the gas-phase dissociation ZnMe(OPh)⁻ → ZnMe + OPh⁻ by ωB97M-V//ωB97X-D3(BJ) (remark: not checked against measurements) => ΔE of dissociation at 0 K 1.21 eV
(100) HfF$_{4}$ surface, reaction Hf* + 4 F* + 2 HCl(g) → Hf vacancy + HfF2Cl2(g) + 2 HF(g) at a top Hf atom (originally bonded to 6 F), surface unit cell of 1.52 nm² by rev-vdW-DF2//r²SCAN+rVV10 (remark: r2SCAN+rVV10 missed its lab check on which materials etch) => overall reaction energy per atom removed 3.11 eV
the gas-phase dissociative electron attachment e⁻ + InMe(OH)2 → InMe(OH)⁻ + OH by r²SCAN-D4//ωB97X-D3(BJ) (remark: not checked against measurements) => minimum energy thermochemically required for the reaction at 0 K 2.03 eV
zinc-blende Si$_{0.5}$Ge$_{0.5}$, Pd$_{\mathrm{Si}}$ defect, ordered-alloy cell, N↑ − N↓ equivalent to 0 μB with defect charge 0 and 1 μB with defect charge -1 by DD-r²SCAN (remark: the same atoms are lower as another defect; the spin is unsure) => trap level E$_{t}$ − E$_{v}$ (0/-) 0.70 eV, trap depth E$_{c}$ − E$_{t}$ (0/-) 0.40 eV
the gas-phase silylation SiH2I2 + Si2H6 → SiH3SiH2I + SiH3I by ωB97X-D3(BJ) => Si-Si distance (new bond in the first product) 2.32 Å, Si-Si Mayer bond order (new bond in the first product) 0.94, Si Hirshfeld charge (reaction site, first product) 0.19 e, newly formed Si–I bond distance in product 2 2.42 Å, BO_Mayer(Si–I) of the new bond in product 2 1.14, Hirshfeld atomic charge of Si in the second reaction product 0.28 e
Si$_{36}$O$_{75}$H$_{6}$ model of amorphous SiO$_{2}$ with a 1:6 OH-to-Si ratio, reaction Si-OH + H2O → Si-OH + H2O of one molecule with one Si-OH bond, local geometry of one 1.61 Å bond selected for an energetically low transition state: target Si linked to 4 O, outgoing O to 1 H and 1 Si at 120° relative to the reacting bond by r²SCAN+rVV10 (remark: this method missed its lab check on reaction energies; the glass is a bond-switching model; an exchange, so it measures only a rearrangement of the glass) => reaction Gibbs energy including by-product desorption to the gas phase at 25 °C and 1 bar of each gas 0.00 eV, reaction Gibbs energy including by-product desorption to the gas phase at 400 °C and 1 bar of each gas 0.00 eV, reaction Gibbs energy including by-product desorption to the gas phase at 900 °C and 1 bar of each gas -0.01 eV
the reaction CH3C(CH)OH* → CH3C(CH)O* + H* on Al/Co-terminated CoAl(110) by rev-vdW-DF2 => O–H distance in the transition state, breaking bond 1.28 Å, imaginary frequency of the transition state (magnitude, rigid slab) 1334 cm⁻¹, total net Bader charge of the adsorbed species in the TS geometry -1.20 e, change in forward activation energy on including zero-point energy -0.18 eV
reaction Al(N(CH3)2)3* + Ni(tmeda)Cl2* → Al(N(CH3)2)3Cl* + Ni(tmeda)Cl* on Al/Ni-terminated NiAl(110), tmeda: tetramethylethylenediamine by harmonic transition-state theory on RPBE//rev-vdW-DF2 (remark: only an estimate, as no saddle converged) => log10 of the forward rate constant in site⁻¹ s⁻¹ at 200 °C and unit coverages 2.1, log10 of the forward rate constant in site⁻¹ s⁻¹ at 300 °C and unit coverages 3.8, log10 of the forward rate constant in site⁻¹ s⁻¹ at 400 °C and unit coverages 5.1, log10(k$_{rev}$/s⁻¹) at 300 °C, per site at unit coverages 4.4
amorphous In-Ga-Zn oxide (In:Ga:Zn = 1:1:2), O atom (of a hydroxyl; neighbours Zn at 1.98 Å (which has 4 O), In at 2.19 Å (5 O), In at 2.53 Å (6 O); H at 0.970 Å; 0.97 Å from the defect) at interstitial H (charge +1; as a hydroxyl; nearest metals Zn at 2.3 Å, In at 2.6 Å, In at 2.8 Å, Ga at 2.8 Å and Zn at 3.3 Å) by r²SCAN with half a core hole (remark: such values missed their lab check; a learned potential made the glass) => oxygen K-edge absorption threshold shift ΔE relative to the same atom in the absence of the defect 2.48 eV, shift of the intensity-weighted mean energy of the O K-edge absorption vs. the same atom with the defect absent 1.41 eV
amorphous InGaZnO$_{4}$, O atom (bonded to 3 In and 1 Zn; 3.43 Å from the defect) at interstitial H (charge -1; as H on metal; nearest metals Zn at 1.7 Å, In at 1.8 Å, Zn at 2.8 Å, In at 2.8 Å and Ga at 2.9 Å) by r²SCAN (remark: such values missed their lab check; a learned potential made the glass; usually not the lowest form at this charge; the sign means little, as η is near 1) => NQCC C_Q for ¹⁷O 2.39 MHz, EFG tensor asymmetry 0.93
aqueous cleavage of the Si-O bond of Si(OH)F2-OSiH3 (a cluster model of SiO2) by water (helped by acetic acid), associative attack at 1 molar etchant, with 3 more water molecules included explicitly by r²SCAN-D4/SMD//B3LYP-D4 (remark: this method missed its lab check; in ωB97M-V/SMD it lies below a neighboring minimum, so is no barrier from that side) => free energy of the Si–O bond-breaking transition state TS4 relative to the isolated reactants at 25 °C 33.5 kJ/mol
the gas-phase ion-pair formation e⁻ + Ni(CO)3(PF3) → Ni(CO)3⁺ + PF3⁻ + e⁻ by B2GP-PLYP-D3(BJ)//ωB97X-D3(BJ) (remark: not checked against measurements; the double hybrid and the other functionals disagree) => minimum energy thermochemically required for the reaction at 0 K 11.51 eV
InGaZnO4 (R3m) with Sc on 25% of the Zn sites (3.1×10²¹ cm⁻³), crystal with Ga and Zn in separate layers, periodic array of neutral dopants, at the undoped r2SCAN lattice, no spin-orbit coupling by TASK on r²SCAN geometries (remark: not checked against measurements) => rigid-band E$_{F}$ − E$_{CBM}$ of the pure host at equal electron concentration 1.899 eV, D(E$_{F}$) for rigid bands of the pure host at matched electron density 3.3e+21 per eV per cm³
gaseous Zn(OiPr), name: isopropoxozinc by CCSD(T)//ωB97X-D3(BJ) (remark: not checked against measurements) => VIE 8.17 eV, vertical electron affinity (VEA) 1.49 eV, adiabatic electron affinity E$_{ea}$ 1.73 eV, vertical detachment energy of the anion 2.05 eV
SiO$_{2}$(101) (α-cristobalite, single SiOH: 4.9 nm⁻²), intact adsorbed BCl3, θ = 0.61 nm⁻² by r²SCAN on r²SCAN+rVV10 geometries => change in vacuum level on adsorption (after minus before) 0.54 eV
corundum (Al$_{2}$O$_{3}$), N$_{\mathrm{O}}$–N$_{\mathrm{O}}$, q = +1, S = 1/2, approximately C1 symmetry by DD-PBE0 on HSE06 geometries => total aluminum spin population 0.08 electrons, total nitrogen spin population 0.82 electrons, total oxygen spin population 0.10 electrons